| formula | space group | method | energy relative to the composition-weighted average of Cd₄HgSeTe₄ and Mg₄HgSeTe₄ in their I4̄ forms [meV/atom] |
|---|---|---|---|
| Mg2Cd2HgSeTe4 | C2 | PBEsol+D3 | 1.326 |
| Mg₃CdHgSeTe₄ | P1, #1 | PBEsol+D3 | 1.145 |